Simulation summary

* amorphous InGaZnO4, O atom (neighbours Ga at 1.89 Å (which has 6 O), In at 2.11 Å (5 O), In at 2.26 Å (4 O); 2.88 Å from the defect) at an O vacancy (charge 0; the missing O was bonded to 2 In and 1 Ga; nearest metals Ga at 1.7 Å, In at 1.9 Å, In at 2.7 Å, In at 3.5 Å and In at 3.6 Å), 1 eV broadening, energy scale calibrated to ZnO's measured peak: r²SCAN with a full core hole (remark: not checked against measurements; a learned potential made the glass) O K-edge XAS peak cross-section (1st of 3 peaks) 0.44 Mb, O K-edge XAS intensity at the top of peak 2 of 3 (as a cross section) 1.12 Mb, O K-edge XANES intensity at the top of peak 3 of 3 (as a cross section) 0.78 Mb